DFT results

C6 Si5 Sn1 in No. 8, uniaxial [001] strain of +0.75%; DFT-PBE; longest C–neighbour distance in the first coordination sphere 2.156 angstrom; mean transverse strain ε<sub>trans</sub> -0.071 %
As5 In2 Lu3 in No. 12; DFT (LDA); electronic density of states near the Fermi level (within about 0.2 eV) 0.220 states/eV per atom